- gas-phase dissociation AlH2(OMe) → AlH(OMe) + H: CCSD(T)//ωB97X-D3(BJ) (remark: not checked against measurements) dissociation energy at 0 K 3.60 eV
- amorphous In-Ga-Zn oxide (In:Ga:Zn = 1:1:4), In atom (neighbours O at 2.00, 2.09, 2.10 and 2.11 Å; nearest metal Zn at 3.15 Å; 2.5 Å from the defect) at an O vacancy (charge +1; the missing O was bonded to 1 In, 1 Ga and 2 Zn; nearest metals Ga at 1.8 Å, Zn at 2.2 Å, In at 2.5 Å, Zn at 2.6 Å and Zn at 3.2 Å): DFT-r2SCAN (remark: a learned potential made the glass; this form is never the stable one in HSE06) s contribution to the local spin moment in the PAW sphere 0.002 electrons, p-projected spin density integrated over the atomic PAW sphere 0.000 electrons, spin-up minus spin-down d occupation in the atom's PAW sphere 0.002 electrons